First-principles data

- SnO (No. 31), Vac$_\text{O}$ defect: the study of a defect in DD-RSH-CAM (with r2SCAN+rVV10's lattice and size correction) DD-RSH-CAM depth of the deepest anion vacancy defect level, measured from the nearer of the VBM and CBM 0.86 eV, donor level below the CBM (DD-RSH-CAM) 1.59 eV